Calculated properties

1. KCrO2 (potassium chromium oxide) [Cmcm, #63]: PBEsol highest Γ-point phonon frequency of the simulation cell 576.0 1/cm, maximum site-projected spin moment 2.466 μ_B
2. Ru4NiPt3P4 (ruthenium nickel platinum phosphide) [P-43m, #215]: r2SCAN frequency of the lowest Γ-point optical mode (negative values denote imaginary frequencies) 70.29 1/cm